PBEsol + non-self-consistent spin-orbit coupling on rescaled r2SCAN geometries predicts that a free-standing 0.96 nm diameter [111] nanowire of RhAl (space group Pm-3m) (28 atoms per repeat, as Al14Rh14) has a Fermi-level DOS per atom of 0.826 states/(eV atom).

GGA-PBEsol predicts that Mg at the Σ5 (210)/[001] symmetric tilt GB in body-centred cubic Mo (one solute per 0.89 nm² of boundary area) (remark: only its sign in r2SCAN was checked against measurements) has a Rice-Wang change in work of separation per solute atom, solute at its most stable site on either fracture surface (negative if embrittling) of -1.81 eV.

GGA-PBEsol predicts that one Ir adatom on the Ti(0001) surface biaxially compressed by 1.5% (remark: the same calculation in r2SCAN+rVV10 missed its lab check on metal adatoms; the program warned about an electronic state) has an atomic adsorption energy with respect to the isolated atom (negative means binding) of -9.276 eV.

PBE0-D3(BJ)//ωB97X-D3(BJ) predicts that the gas-phase ion-pair formation e⁻ + AlCl(OSiMe3) → Al(OSiMe3)⁺ + Cl⁻ + e⁻ (remark: not checked against measurements) has a thermochemical threshold at 0 K of 8.01 eV.

r²SCAN gives a Si dangling bond (backed by three Si, a model of the Pb1 centre) near the interface of SiO2/Si(001) interface (model 3) (1.0 Å into the Si from interface 1, total charge 0, reaction: Si• + H2 → Si-H + H) (remark: one path at one site in one model; the same calculation in HSE06 missed its lab check) an energy barrier from the initial state to the transition state of 1.23 eV, an activation energy for the reverse reaction, Ea,r of 0.08 eV and a reaction energy, ΔE of 1.15 eV.

r²SCAN predicts that a Ga atom (neighbours O at 1.94, 1.94, 1.97 and 2.11 Å; H at 1.55 Å; nearest metal Ga at 2.88 Å; 1.55 Å from the defect) at interstitial H (charge -1; as H on metal; nearest metals Ga at 1.6 Å, Ga at 2.4 Å, Ga at 2.9 Å, Ga at 3.0 Å and Zn at 3.1 Å) in non-crystalline Ga-Zn oxide of metal composition Ga:Zn = 5:1 (remark: such values missed their lab check; a learned potential made the glass; usually not the lowest form at this charge) has a C_Q(⁷¹Ga) of -35.5 MHz and an asymmetry ηQ of the quadrupole coupling tensor of 0.76.

scalar-relativistic CCSD(T) gives a pair of neutral Xe and Tl atoms in vacuum (lowest-lying state found, central collision (b = 0), energy in the centre-of-mass frame) (remark: not checked against measurements) a minimum internuclear distance at a collision energy of 300 eV of 1.058 Å and a minimum internuclear distance at a collision energy of 3000 eV of 0.579 Å.

HSE gives YPd2Ge (yttrium palladium germanide) (space group Pnma) (crystal structure from r²SCAN, lattice constants ordered c < b < a) a (ρ₀λ)_a, constant mean free path of 40.2 ×10⁻¹⁶ Ω m², a ρλ along the b axis at constant λ of 23.4 ×10⁻¹⁶ Ω m², a product of bulk resistivity and electron mean free path for current along c, with constant mean free path of 54.5 ×10⁻¹⁶ Ω m² and a ρ0λ from the directionally averaged conductivity in the constant-mean-free-path approximation of 34.9 ×10⁻¹⁶ Ω m².

LAK gives O_i in an a-Al2O3 stack with TaN(001) electrodes on both sides (1.8 Å from the outermost electrode layer at interface 2, areal density 8.0×10¹³ cm⁻²) (remark: one site in one model; unstable Bader basins) a Bader charge transfer from defect to electrode, in electrons gained by the electrode of -0.42 and a Bader effective charge of the O atom (negative = electrons gained) of -1.63 e.

r2SCAN+rVV10 predicts that the reaction Y* + 3 F* + Ga(NMe2)3(g) → Y vacancy + YF2(NMe2)(g) + GaF(NMe2)2(g) at a top Y atom (originally bonded to 8 F) on (010) facet of YF3 (simulation cell with a 1.66 nm² cross-section parallel to the surface) (remark: this method missed its lab check on which materials etch) has an overall reaction energy per atom removed of 7.22 eV.

LC-ωPBE-D3(BJ)/SMD//B3LYP-D4 gives aqueous-phase scission of the gallium–arsenic bond in Ga(OH)2(H2O)-AsH2 (a molecular model for GaAs) by H3PO4 (1 M etchant, 4 more waters treated explicitly, bond from the metal to the incoming group forms first) (remark: this method missed its lab check; the change with temperature is unreliable; the metal has fewer neighbors than in many solids, so may react far more easily than its film; the metal may hold too few waters; ωB97M-V's barriers on metals are below measured ones) a log10 k (Eyring, per bond, k in s⁻¹, 80 °C, 1 M etchant) of 3.2 and a log10 k (Eyring, per bond, k in s⁻¹, 160 °C, 1 M etchant) of 5.0.

PBEsol ΔSCF on r2SCAN+rVV10 geometries predicts that a Cl atom (in Cl4Ta; bonded to Ta) of reacted TaCl5 (split into Cl4Ta (on Ir and O) and Cl (on Ir)) on (2×2) phase of fcc-site O on Ir(111) at 1/4 ML coverage (surface coverage 0.98 nm⁻²) (remark: not checked against measurements; other products may be lower) has a Cl 2p3/2 BE shift (adsorbate-free surface's work function added, ref. average of the inequivalent Ta-bonded Cl atoms in TaCl5 gas) of -2.19 eV.

r2SCAN+rVV10 predicts that a single Mo adatom on Cu(100) under 1.5% of biaxial tension has an energy change on exchange with a top-layer atom of -0.554 eV.

PBE0-D3(BJ)//ωB97X-D3(BJ) predicts that the gas-phase dissociative electron attachment e⁻ + PCl2(NEt2) → PCl2⁻ + NEt2 (remark: not checked against measurements) has a thermochemical threshold at 0 K of 1.46 eV.

HSE06 (relaxed in HSE06) predicts that one excess H2O in molecular or dissociated (2 OH) form in a-InGaZnO4 with its density lowered to 4.75 g/cm³ (at a site beside a void where it rests at charge 0 as two hydroxyls, with O bonded to Zn at 2.08 Å, In at 2.22 Å, Zn at 2.23 Å, and O bonded to Zn at 2.01 Å, In at 2.36 Å, In at 2.37 Å) (remark: a learned potential made the glass; not checked against measurements, and a related check on crystals missed; one site in one model) has an E(2 OH) − E(intact molecule) of -0.48 eV.

r2SCAN on r2SCAN+rVV10 geometries gives an F atom (bonded to B) of intact adsorbed BF3 on hydroxylated (-111) face of monoclinic-phase HfO2 bearing 2.3 terminal and 2.3 bridging OH groups per square nanometer (surface coverage 0.76 nm⁻²) a ground-state partial charge on F from Bader analysis of -0.84 e, a Bader atomic charge q(F) in the core-hole final state, hole charge counted of 0.00 e and a gain in QTAIM electron population of the adsorbate due to the core hole (exaggerates the charge transfer) of 0.14.

DFT-LDA gives polar orthorhombic (Pca21) HfO2 with Zr on 75% of the cation sites, with the dopants filling adjacent cation planes in turn, normal to the polar phase's c axis (stress-free, Zr24Hf8O64 cell) a one third of the trace of the static dielectric tensor at fixed strain of 23.6, a static dielectric constant along the long a axis at fixed strain of 20.7, a static dielectric constant along b at fixed strain of 26.0 and an ε33^S (static, polar axis c) of 24.2.

r²SCAN predicts that polar o-Hf0.5Zr0.5O2 co-doped on the cation sublattice with Y (12.5%) and W (6.25%) (σ = 0, single SQS configuration, Hf13Zr13Y4W2O64) (remark: not checked against measurements) has an average high-frequency dielectric constant ε∞ of 4.87.

LAK on r2SCAN geometries predicts that a Zn atom (bonded to 5 O; to 4 O without the defect; 2.50 Å from the defect) at an O vacancy holding two H (charge +2; as one H on metal and a hydroxyl; the missing O was bonded to 4 Zn; nearest metals Zn at 2.0 Å, Zn at 2.3 Å, Zn at 2.3 Å, Zn at 2.3 Å and Zn at 3.5 Å) in amorphous 1:1:4 indium-gallium-zinc oxide (remark: such values missed their lab check; a learned potential made the glass) has a ⁶⁷Zn NQCC (C_Q) of -13.7 MHz.

RPBE ΔSCF on r2SCAN+rVV10 geometries predicts that a C atom (bonded to 3 H and N; one of 2 alike) of intact adsorbed SiMe3(NMe2) on distorted, bare (100) slab of cubic TaN (surface coverage 0.65 nm⁻²) (remark: its lab check passed, but had no case like this; the thin slab distorts; the surface is metastable, as it has a lower form; the slab is probably too thin, so it may be 0.4 eV off; at best metastable, as a reacted form is lower; the hole is probably overscreened in this small cell) has a binding energy of the C 1s photoemission line (zero at the Fermi level, calibrated using one measured line) of 286.85 eV.

HSE06//r2SCAN+rVV10 gives the hydroxylated (111) surface of bixbyite In2O3 with 3.4 bridging OH groups per nm², following adsorption of 2.3 HF per nm² (simulation cell with a 1.78 nm² cross-section parallel to the surface) (remark: a rebuilt layer, which a real surface needn't reach) an Ev of the slab's upper half relative to E_vac of -7.55 eV and a LUMO energy of the top half of the slab with respect to the vacuum level of -4.78 eV.

r2SCAN+rVV10 gives wurtzite AlN with Lu on 8.33% of the cation sites ((0001) film at -1% biaxial strain, one quasi-random Al44Lu4N48 cell, single domain) (remark: not checked against measurements) an e33 of 1.49 C/m², an e31 of -0.69 C/m², an e15 of -0.38 C/m² and an effective piezoelectric stress coefficient e31,f of a clamped film of -1.19 C/m².

GGA-PBEsol predicts that W_5 on clean TiC(100) (most stable structure located, not reacted with the substrate) (remark: the same calculation in r2SCAN+rVV10 missed its lab check; rests on an intact structure that is metastable against reacting with the surface) has a splitting energy into 3-atom + 2-atom adsorbed clusters of 3.72 eV.

CCSD(T)//PBE0-D3(BJ) predicts that the gas-phase reaction BCl2(OSiMe3) → BCl2 + OSiMe3 (remark: not checked against measurements) has a bond dissociation enthalpy (BDE) at 298 K of 632.8 kJ mol⁻¹.

PBEsol on HSE06 geometries predicts that a C vacancy in diamond (carbon) (charge +1, spin 1/2, about C2v symmetry, nucleus: C with 3 C at 1.49 Å, 2.72 Å from the atom with the most spin, mean of 2 alike) has an A_iso(¹³C) of -4.61 MHz, a b(¹³C) (where A∥ = a + 2b) of -3.52 MHz and a Voronoi atomic spin population ρ of -0.031 electrons.

DD-RSH-CAM predicts that a Te atom occupying a Se lattice site in 2H-tungsten diselenide has a single stable charge state of the dopant of 0.00 e.

ωB97X-D3(BJ) gives the reactant-complex minimum on the gas-phase potential energy surface for MoOF4 + SiH(OSiH3)3 → Mo(Si(OSiH3)3)(OH)F4 (singlet; second reactant: a molecular model of a hydride; surface modeled: silica) a ΔS with respect to the free reactants at 298 K and 1 bar of -176.7 J/(mol K), a bond length d_Mo–O of the additional bond between the two reacting species of 2.40 Å, a Mayer bond order of the extra molybdenum–oxygen bond connecting the two reactant fragments of 0.22 and a Σq_Hirshfeld (atoms of reactant 1) of -0.03 e.

r2SCAN + T-matrix and Boltzmann transport predicts that the beryllium monovacancy (V_Be) in α-beryllium oxide (defects of charge -2 at 1×10²⁰ cm⁻³, 300 K, single-mode relaxation time approximation, no scattering by free electrons or holes) (remark: this method missed its lab check on dopants that give free carriers; the defect's scattering is probably a little low; a lower structure may have been missed; this charge state may not be the stable one) has a frequency up to which the spectral thermal conductivity integrates to 50% of κ_lat of 7.1 THz and a phonon MFP Λ at κ_cum/κL = 50% of 65 nm.

HSE gives a Fe interstitial defect in aluminum arsenide a minimum Fe–As interatomic distance in charge state +2 of 2.48 Å, a minimum Fe–Al interatomic distance in charge state +1 of 2.55 Å and a minimum Fe–Al interatomic distance in charge state 0 of 2.47 Å.

ωB97X-D3(BJ) predicts that gaseous IrCl2(OH) (name: dichloro(hydroxo)iridium) (remark: a ground state's spin is unsure) has a q_Hirshfeld(Ir) of 0.27 e, a Hirshfeld charge on each Cl atom of -0.12 e and a Hirshfeld partial charge of the OH fragment of -0.03 e.

r²SCAN predicts that a Ga atom occupying a Ti lattice site in rutile (titanium dioxide) (defect charge of -1) (remark: such values missed their lab check) has an initial-state ΔEB(O 1s) w.r.t. perfect crystal (avg. of 4 atoms at r = 2.0 Å from defect center, lower-valued of 2 site types at this r) of -0.14 eV, a mean O 1s BE shift vs. defect-free bulk in the initial-state approximation (2 atoms 2.0 Å from the defect centre, higher-valued of 2 groups at this distance) of -0.01 eV and an initial-state O 1s core-level binding-energy shift relative to the perfect crystal, averaged over 4 atoms 3.5 Å from the defect center of -0.02 eV.

B2GP-PLYP-D3(BJ)//ωB97X-D3(BJ) predicts that gaseous Hf(SiMe3)(OMe)3 (name: trimethoxo(trimethylsilyl)hafnium) (remark: not checked against measurements) has a vertical IP of 7.58 eV and an IE_ad of 6.88 eV.